DFT results

Crystal  Case  Method  Remark  Effective coordination number of Si  Mean bond length of Si [Å]  Effective coordination number of Hf  Mean bond length of Hf [Å]  Effective coordination number of Zr  Mean bond length of Zr [Å]
Pbca Hf0.5Zr0.5O2 doped with 3.12% Si on the cation sublattice plus 3.12% uncompensated vacancies on the O sublattice  stress-free, one quasi-random Zr16Hf15SiO62 cell  r2SCAN+rVV10  an electronic state is unsure  3.0  1.727  6.8  2.133  6.5  2.143